{"formula": "Zr2NiP", "sg": "P21/m", "xc": "r²SCAN", "one-dimensional rms displacement of Zr atoms at 298 K [Å]": 0.064, "one-dimensional rms displacement of Ni atoms at 298 K [Å]": 0.071, "one-dimensional rms displacement of P atoms at 298 K [Å]": 0.067}
{"formula": "Nd1 Se2", "sg": "P21/c", "xc": "r2SCAN+rVV10", "one-dimensional rms displacement of Nd atoms at 298 K [Å]": 0.088, "one-dimensional rms displacement of Se atoms at 298 K [Å]": 0.092}
{"formula": "SrFeP2O7", "sg": "P21/c", "xc": "r2SCAN+U", "one-dimensional rms displacement of Sr atoms at 298 K [Å]": 0.089, "one-dimensional rms displacement of Fe atoms at 298 K [Å]": 0.086, "one-dimensional rms displacement of P atoms at 298 K [Å]": 0.073, "one-dimensional rms displacement of O atoms at 298 K [Å]": 0.097}
{"formula": "Sc3Cu4Si4", "sg": "Immm", "xc": "r²SCAN", "one-dimensional rms displacement of Sc atoms at 298 K [Å]": 0.072, "one-dimensional rms displacement of Cu atoms at 298 K [Å]": 0.083, "one-dimensional rms displacement of Si atoms at 298 K [Å]": 0.072}
{"formula": "Gd2 O5 Ti1", "sg": "P21/c", "xc": "r²SCAN", "one-dimensional rms displacement of Gd atoms at 298 K [Å]": 0.071, "one-dimensional rms displacement of Ti atoms at 298 K [Å]": 0.070, "one-dimensional rms displacement of O atoms at 298 K [Å]": 0.092}
{"formula": "Cu2 O2 S1 Se1 Y2", "sg": "P4mm", "xc": "r²SCAN", "one-dimensional rms displacement of Y atoms at 298 K [Å]": 0.075, "one-dimensional rms displacement of Cu atoms at 298 K [Å]": 0.141, "one-dimensional rms displacement of O atoms at 298 K [Å]": 0.079, "one-dimensional rms displacement of Se atoms at 298 K [Å]": 0.094, "one-dimensional rms displacement of S atoms at 298 K [Å]": 0.097}
{"formula": "Gd3 In1 O6", "sg": "Cmc21", "xc": "r²SCAN", "one-dimensional rms displacement of Gd atoms at 298 K [Å]": 0.067, "one-dimensional rms displacement of In atoms at 298 K [Å]": 0.080, "one-dimensional rms displacement of O atoms at 298 K [Å]": 0.082}
{"formula": "Fe2 O7 Pt2", "sg": "Fd-3m", "xc": "r2SCAN+U", "one-dimensional rms displacement of Fe atoms at 298 K [Å]": 0.081, "one-dimensional rms displacement of Pt atoms at 298 K [Å]": 0.045, "one-dimensional rms displacement of O atoms at 298 K [Å]": 0.070}
{"formula": "Sr2TmTaO6", "sg": "P21/c", "xc": "r²SCAN", "one-dimensional rms displacement of Sr atoms at 298 K [Å]": 0.086, "one-dimensional rms displacement of Tm atoms at 298 K [Å]": 0.060, "one-dimensional rms displacement of Ta atoms at 298 K [Å]": 0.055, "one-dimensional rms displacement of O atoms at 298 K [Å]": 0.089}
{"formula": "ordered Cd0.75Zn0.25Te", "sg": "P-43m", "xc": "r2SCAN+rVV10", "one-dimensional rms displacement of Cd atoms at 298 K [Å]": 0.148, "one-dimensional rms displacement of Zn atoms at 298 K [Å]": 0.140, "one-dimensional rms displacement of Te atoms at 298 K [Å]": 0.125}
{"formula": "C1 Ca1 O5 Te1", "sg": "Pbca", "xc": "r²SCAN", "one-dimensional rms displacement of Ca atoms at 298 K [Å]": 0.090, "one-dimensional rms displacement of C atoms at 298 K [Å]": 0.088, "one-dimensional rms displacement of Te atoms at 298 K [Å]": 0.082, "one-dimensional rms displacement of O atoms at 298 K [Å]": 0.106}
{"formula": "O7 Se2 Tb2", "sg": "P42/ncm", "xc": "r²SCAN", "one-dimensional rms displacement of Tb atoms at 298 K [Å]": 0.070, "one-dimensional rms displacement of Se atoms at 298 K [Å]": 0.072, "one-dimensional rms displacement of O atoms at 298 K [Å]": 0.090}